Calculated properties

| crystal | space group | method | density of states within about 0.4 eV of the Fermi energy [states/eV per atom] |
|---|---|---|---|
| ZrTaSe2Te2 | P-3m1 | rVV10 | 0.421 |